Computed values

Sb2Se3, sheet, +1% uniaxial strain along a shortest lattice vector by DFT (PBEsol) → in-plane strain perpendicular to the loading direction -0.496 %
VW in Cmmm, +2% biaxial strain in the (001) plane by DFT (r2SCAN) (remark: doubtful: it includes the strain energy of another functional's geometry) → strain energy per atom 2.636 meV/atom
Dy2O2Te in I4/mmm, +1.5% biaxial strain in the (001) plane, other dimensions held by DFT (PBE) → net magnetization 1.98 μB per atom
rhombohedral CrMnTe₂ in R3m by PET-OMat-S (machine-learned potential) → V/N 30.5 A^3/atom